crystal	symmetry	system	experiment	theory	remark	result
PbZnO₂	P2₁/m, No. 11	-	-	DFT-LDA	doubtful: it includes the strain energy of another functional's geometry	ΔHf -1.43 eV/atom
La₄AgFeO₈	Cmmm, No. 65	-	-	PBE+U	-	cell length a 5.715 Å; lattice parameter b 12.56 Å; c-axis lattice parameter 5.915 Å
27R-SiC	R3m, No. 160	uniaxial strain ε = +2% along [11̄00]	SiC (6H, P63mc): hole mass = 1 m_e (p-type, Hall measurements)	GGA-PBEsol	-	orientationally averaged effective hole mass (harmonic average) 0.573 m0; strain energy per atom 5.866 meV per atom; uniaxial stress (+ tensile, − compressive) 9.102 GPa
IrPdNi₂Si₂Ge₂	Pm, No. 6	+1.5% isotropic strain within the (001) plane	-	GGA-PBEsol	-	average DOS within approximately ±0.2 eV of the Fermi level 0.306 states/eV per atom; strain energy per atom 5.104 meV per atom; average in-plane normal stress (+ tensile, − compressive) 3.815 GPa